First-principles data

tetragonal MgCd4Se2Te3 [I-4m2], [110] axis strained uniaxially by -1.5% by mBJ -> calculated band gap 1.89 eV
NaMn3O2F6 [P21/c] by PBE+U -> calculated E_CBM − E_VBM over the mesh k-points only (may exceed the true Eg, taken as 0 if below 0.1 eV) 0.89 eV